Relaxed structures from a DFT study of the gas-phase protolysis B(CH3)3 + CH3C(O)OH → B(CH3)2(OC(CH3)(O)) + CH4

They can include metastable forms and fragments. Learned potentials proposed many of the starting structures.

A free molecule (1 B, 4 C, 9 H and 2 O atoms, singlet), relaxed in ωB97X-D3(BJ):
16
pbc="F F F"
C -0.209 -2.283 0.556
H 0.614 -2.717 -0.031
H -1.129 -2.864 0.376
H 0.025 -2.424 1.627
B -0.445 -0.753 0.287
C -1.718 0.009 0.802
H -2.186 -0.508 1.654
H -2.459 0.033 -0.016
H -1.535 1.061 1.069
O 0.584 -0.106 -0.397
C 0.514 1.152 -0.924
C 1.858 1.83 -0.916
H 2.216 1.924 0.121
H 1.783 2.82 -1.382
H 2.586 1.208 -1.457
O -0.5 1.618 -1.37
